DFT results

- Nb3W2Mo (110) (space group P4mm), 4.5 Å film: PBEsol electronic density of states near the Fermi level (within about 0.2 eV) 1.220 states/eV per atom
- Ba2Ag6In (10-11) (space group P-3m1), 8.2 Å film: mBEEF electronic density of states near the Fermi level (within about 0.2 eV) 0.547 states/eV per atom
- CaPtSiGe2 (space group I4mm): LDA electronic density of states near the Fermi level (within about 0.2 eV) 0.326 states/eV per atom
- SrRh2SiGe (space group P4/nmm), (110) surface, 8.5 Å film: PBEsol electronic density of states near the Fermi level (within about 0.2 eV) 0.502 states/eV per atom
- Fe3Ni2 (100) (space group Pmna), 4.0 Å film: PBEsol+SOC electronic density of states near the Fermi level (within about 0.2 eV) 1.181 states/eV per atom, maximum local spin moment 2.741 Bohr magnetons, largest orbital moment magnitude on any atom 0.057 Bohr magnetons
- RuNiCuAl2 (100) (space group I4mm), 4.4 Å film: r2SCAN electronic density of states near the Fermi level (within about 0.2 eV) 0.712 states/eV per atom
- Nb5Mn4Ru (110) (space group P4/mmm), 4.3 Å film: r2SCAN electronic density of states near the Fermi level (within about 0.2 eV) 0.791 states/eV per atom, near-E_F spin polarization -22.16 %, maximum local spin moment 3.164 Bohr magnetons
- Ti2Ge (100) (space group P4/nmm), 11.0 Å film: HSE06 electronic density of states near the Fermi level (within about 0.2 eV) 0.893 states/eV per atom